At the HSE06 hybrid DFT level, Zn₃SSeTe [P3m1] shows a calculated bandgap energy of 1.32 eV.
According to DFT-LDA, Ge<sub>2</sub>SiC<sub>3</sub> [P3m1] has a calculated bandgap energy of 0.53 eV.
According to PBE+D3(BJ), orthorhombic ZnSiN<sub>2</sub> (+1.5% uniaxial strain along [010]) has a calculated bandgap energy of 3.60 eV.
According to GGA-PBE, orthorhombic LaYO<sub>3</sub> has a calculated bandgap energy of 4.42 eV.